Simulation summary

crystal & space group & functional & volume [Å³ per atom] \\
\hline
Na2FeO3 & C2/c & r²SCAN+U & 12.9 \\
ThSbS & P4/nmm, tetragonal & r2SCAN meta-GGA & 25.2 \\
LuBC & Cmcm, orthorhombic & r2SCAN meta-GGA & 11.9 \\
SiAs2O5 & I-4 & r2SCAN meta-GGA & 31.2 \\
magnesium tellurite & Pnma, orthorhombic & DFT (PBE) & 12.5 \\
Cs2HfTe3 & Cmcm & r²SCAN+rVV10 & 43.8 \\
GdNbN2S & P3m1, trigonal & DFT (PBE) & 15.3 \\
La2Ir8B7 & P1 & DFT (PBE) & 13.8 \\
vanadyl dibromide & Imm2, orthorhombic & DFT (PBE) & 25.4 \\
Ta2RuPtSn2 & P-4m2 & r2SCAN meta-GGA & 19.9 \\
Fe3CoSi2 & P-3m1, trigonal & r2SCAN meta-GGA & 10.6 \\
RbTe & P-62m, hexagonal & DFT (PBE) & 49.1 \\